Within PBE, MnCu7Sb4 (manganese copper antimonide) (Amm2) ([001] axis strained uniaxially by +2%) is found to have a volume of 16.9 Å³ per atom.